When MnTi$_3$O$_8$ in #186 is calculated with r2SCAN+U, the ΔH$_f$ is -2.8 eV/atom.
When LiFe(SO$_4$)$_2$ in #4 is calculated with r2SCAN+U, the ΔH$_f$ is -1.7 eV/atom.
When Au$_3$In$_2$Sn in #71 is calculated with r2SCAN, the ΔH$_f$ is -0.2 eV/atom.
We ran r2SCAN on SrPuN2 in R-3m and found that its ΔH$_f$ is -1.3 eV/atom.
We ran r2SCAN on Sr$_2$Pd$_4$InGe$_3$ in #115 and found that its ΔH$_f$ is -0.7 eV/atom.
We ran r2SCAN+U on CePuCl$_6$ in #174 and found that its ΔH$_f$ is -2.6 eV/atom.
When CuAuSe3S in P21/m is calculated with r2SCAN, the ΔH$_f$ is -0.1 eV/atom.
We ran r2SCAN+U on LiMnPuO6 in P-31c and found that its ΔH$_f$ is -2.0 eV/atom.
When ScHfZr2N in P4/mmm is calculated with r2SCAN, the ΔH$_f$ is -0.8 eV/atom.
When Cs$_4$BaV$_6$O$_{18}$ in #161 is calculated with r2SCAN, the ΔH$_f$ is -2.7 eV/atom.
When Na$_4$Cu(P$_3$O$_9$)$_2$·4H$_2$O in #2 is calculated with r2SCAN, the ΔH$_f$ is -1.9 eV/atom.
When Rb3AgPu2S6 in C2/m is calculated with r2SCAN+rVV10, the ΔH$_f$ is -1.5 eV/atom.